HSE06 run on Zn₂SiO₄-II finished: computed E_g^dir = 4.80 eV [experiment: Zn2SiO4 (willemite, R-3): band gap = 5.4 eV]
BEEF-vdW, on RPBE's structures run on LaPt₂Al₂ [I4/mmm, tetragonal], (103)-oriented surface finished: adsorption energy ΔE_ads of CO calculated with the BEEF-vdW functional = -0.88 eV
the study of adsorption in HSE06 (starting from r²SCAN's structures) run on double perovskite La₂MgGeO₆, (10-14)-oriented surface finished: OH adsorption energy (HSE06) = 1.34 eV
r²SCAN run on AgMgGaSe3 [C2221] finished: mass density = 4.80 g cm⁻³, energy relative to competing phases = 9 meV/atom, cohesive energy of the solid = 3.34 eV/atom
r²SCAN run on D019 Fe₃Ga finished: formation energy = -0.09 eV/atom
HSE06 with spin-orbit coupling where it matters, over all directions run on Sr2GaSbO6 [I4/m] finished: electron effective mass = 0.29 mₑ
the study of adsorption in HSE06 (starting from r²SCAN's structures) run on W2NiB2 [Immm], (112) surface finished: HSE06 adsorption energy of O = -1.224 eV
HSE06 run on La₃WSi₆O₁₈ [P3, trigonal] finished: computed E_g^dir = 2.51 eV
r²SCAN run on PdAu [R-3m, rhombohedral] finished: formation energy = -0.07 eV/atom
r²SCAN run on A-type Y2O3 [P-3m1] finished: computed band-gap energy = 4.69 eV [experiment: Y2O3 (Ia-3): band gap = 5.6 eV (approximate)]
r²SCAN run on Ni₂Ta₉S₆ [P-62m, hexagonal] finished: computed band-gap energy = 0.00 eV
HSE06+D3 run on Sn8Ge(SCN)7NSF8 [Cm], no spin finished: computed band-gap energy = 3.03 eV
r²SCAN run on TaFeSi2 [Immm], (013) surface finished: surface energy σ = 2.22 J m⁻²
r²SCAN run on Sc₂CoCuSn₂ [P3m1, trigonal] finished: modulus of rigidity (G) = 55 GPa, elastic modulus (E) = 136 GPa
the study of a defect in HSE06 (in r²SCAN's lattice) run on pseudobrookite MgTi₂O₅, Mn(Mg) finished: HSE06 donor charge transition level below the conduction band minimum = 1.89 eV, HSE06 depth of the defect's deepest level from the nearer band edge = 1.89 eV
r²SCANh run on Ag₈ZnAl₇O₁₆ [P-3m1, trigonal] finished: computed band-gap energy = 0.00 eV
r²SCAN run on Ba₂Mg₇ [R-3m, rhombohedral], (0001)-oriented surface finished: work function = 2.29 eV
r²SCANh run on Ga₃₅BN₃₆ [P3m1, trigonal] finished: formation energy = -0.67 eV/atom
HSE06 run on Na₂HgSiTe₄ [I-4, tetragonal] finished: computed band-gap energy = 2.16 eV
r²SCAN run on CdGeAsP [I2₁2₁2₁, orthorhombic] finished: computed E_g^dir = 0.63 eV
r²SCAN run on Sr₂PaO₄ [Pbam, orthorhombic] finished: magnetic moment per atom = 0.00 μB per atom
r²SCAN run on Au2Ga2Sb [P63/mmc], (10-12) surface finished: work function = 4.44 eV
TDDFT on the F centre (PBE0, in an embedded cluster) run on NaLiS [P4/nmm, tetragonal] finished: TDDFT mean energy of the F-centre absorption band = 2.93 eV, TD-DFT energy of the lowest component of the F-centre absorption band = 2.69 eV, F-center band splitting (TDDFT) = 0.35 eV
band alignment in G0W0 (on r²SCAN's bands) run on KBaBiWO₆ [F-43m, cubic], (100)-oriented surface (remark: about 1.9 eV more on a face of like energy; a learned potential puts a cut that couldn't be used 0.07 J/m² lower; the crystal distorts in a learned potential) finished: quasiparticle ionisation energy (IE) from G_0W_0 = 4.37 eV, depth of the G0W0 quasiparticle conduction band edge below the vacuum level = 1.06 eV, hole barrier height Φ_h from GaAs (G0W0, most stable facet) = -1.36 eV, lower of the electron and hole barriers from GaAs (G0W0) = -1.36 eV